An O atom (bonded to 2 Ga and 1 Zn; 2.74 Å from the defect) at interstitial H (charge -1; as a hydroxyl; nearest metals Ga at 2.3 Å, In at 2.6 Å, Zn at 3.0 Å, Ga at 3.1 Å and In at 3.1 Å) in amorphous InGaZnO4 of low density (4.75 g/cm³) was studied in r²SCAN (remark: not checked against measurements; a learned potential made the glass; metals trap two of the electrons, and in HSE06 such forms are almost never as stable as charge +1; without the cell's charged background, about 0.2 eV higher per unit of positive charge; with the core hole its sign may differ), where its O 1s XPS binding energy shift (initial-state approximation) referenced to the mean of all O sites in the defect-free film equals 0.03 eV and its O 1s binding energy shift without final-state effects, relative to the same atom in the absence of the defect equals -0.14 eV.